Calculations on the (11-20) face of ordered Cd0.5Zn0.5Se (P3m1) (6.2 Å film) with DFT-LDA yield a VBM depth below vacuum of 6.08 eV.
With GGA-PBE, we obtain for a two-dimensional crystal of Sn2Ge6S3Se5 an a-axis lattice constant of 3.939 angstrom, a lattice parameter b of 8.754 angstrom, an avg. NN distance rNN of 2.531 angstrom, a z_max − z_min of the atomic positions of 8.478 angstrom and a mean separation ⟨d⟩ between tin and its 3 closest neighbors of 2.744 angstrom.